First-principles data

| crystal | system | theory | remark | change in adsorbate binding energy from the clean surface (positive = weakened, negative = strengthened) [eV] |
|---|---|---|---|---|
| H$_2$ adsorbed on the Mo(110) surface with 2.3 preadsorbed EtCp ligands per nm² | 1.75 nm² cell | RPBE//rev-vdW-DF2 | the same calculation in rev-vdW-DF2 missed its lab check on clean surfaces; an adsorbed state may be short-lived; it may split as it lands; the clean surface's cell may differ in width | 0.48 |